Simulation summary

crystal, system, functional, remark, harmonic wavenumber (intensity-weighted mean) [cm-1]
clean Si(111)-2×2 with adatoms, "band of the rock of SiH3 bonded to Si (2 modes per cell) at the reacting site after the step Si2H6(g) → Si2H5* + H* (at an adatom and the nearest rest atom (bare Si and bare Si)), 1.5 nm² cell", rev-vdW-DF2, the product may have lower forms, 488